Computed values

Q: What does r²SCAN+rVV10 on rescaled PBEsol geometries give for triangular 6-atom Ir islands on the (111) surface of iridium [Fm-3m, No. 225] (unreconstructed, one layer high on the crystal's own sites, 6×6 cell, one bounded by A steps (square microfacets) and one by B steps (triangular microfacets)) (remark: not checked against measurements; includes the corners and the periodic images)?
A: The excess energy of the island bounded by A steps over that bounded by B steps is 552 meV and the A-step minus B-step island energy, normalised by the perimeter length in interatomic spacings is 53.1 meV.